When the sodium bismuth copper chloride Na2BiCuCl6 in R3, no. 146 is calculated with DFT (r2SCAN), the high-frequency dielectric constant ε_∞ is 3.41.
When the lanthanum hafnium oxide La4Hf3O12 in R-3, no. 148 is calculated with DFT (r2SCAN), the high-frequency dielectric constant ε_∞ is 4.66, the wavenumber of the lowest optical phonon at the Γ point is 75 cm⁻¹, the highest phonon frequency at Γ with the non-analytical term correction is 761 cm⁻¹ and the mean polar phonon frequency is 127 cm⁻¹.
When CsBa2Br4Cl in I4/mcm, no. 140 is calculated with DFT (r2SCAN), the high-frequency dielectric constant ε_∞ is 3.13.
When bismuth(V) fluoride in I4/m, no. 87 is calculated with DFT (r2SCAN), the high-frequency dielectric constant ε_∞ is 2.61.
When ZnMoTeO6 in P21212, no. 18 is calculated with DFT (r2SCAN), the high-frequency dielectric constant ε_∞ is 4.57.
When the radium strontium fluoride Ra2SrF6 in Immm, no. 71 is calculated with hybrid DFT (HSE06), the high-frequency dielectric constant ε_∞ is 2.20, the lowest optical phonon frequency is 63 cm⁻¹ and the maximum phonon frequency ω_max is 336 cm⁻¹.
We ran DFT (r2SCAN) on LaAg(IO3)4 in Cc, no. 9 and found that its high-frequency dielectric constant ε_∞ is 3.93.
We ran DFT (r2SCAN) on β-gallium monoselenide and found that its high-frequency dielectric constant ε_∞ is 6.78. As measured, it has an electronic permittivity of 5.76 (hexagonal, along c).
When Sc3AsO6 in P-3, no. 147 is calculated with DFT (r2SCAN), the high-frequency dielectric constant ε_∞ is 4.09.
We ran DFT (r2SCAN) on hafnyl fluoride in P3121, no. 152 and found that its high-frequency dielectric constant ε_∞ is 2.57, its wavenumber of the lowest optical phonon at the Γ point is 77 cm⁻¹ and its highest phonon frequency at Γ with the non-analytical term correction is 957 cm⁻¹.
When Li2Si4O9 in R3 is calculated with DFT (r2SCAN), the high-frequency dielectric constant ε_∞ is 2.16.
We ran DFT (r2SCAN) on the lithium beryllium antimonide LiBeSb in P63mc, no. 186 and found that its high-frequency dielectric constant ε_∞ is 11.72, its wavenumber of the lowest optical phonon at the Γ point is 96 cm⁻¹, its highest phonon frequency at Γ with the non-analytical term correction is 460 cm⁻¹ and its Pekar factor 1/ε_∞ − 1/ε_0 is 0.0262.
When the cesium gallium telluride CsGaTe2 in I4/mcm, no. 140 is calculated with DFT (r2SCAN), the high-frequency dielectric constant ε_∞ is 6.05.
When trisodium niobate in C2/m, no. 12 is calculated with DFT (r2SCAN), the high-frequency dielectric constant ε_∞ is 3.20, the wavenumber of the lowest optical phonon at the Γ point is 55 cm⁻¹ and the highest phonon frequency at Γ with the non-analytical term correction is 775 cm⁻¹.
We ran DFT (r2SCAN) on Hg2SCN in Cm and found that its high-frequency dielectric constant ε_∞ is 9.00.
When the yttrium molybdenum oxide Y6MoO12 in R-3, no. 148 is calculated with DFT (r2SCAN), the high-frequency dielectric constant ε_∞ is 4.46, the wavenumber of the lowest optical phonon at the Γ point is 112 cm⁻¹ and the highest phonon frequency at Γ with the non-analytical term correction is 761 cm⁻¹.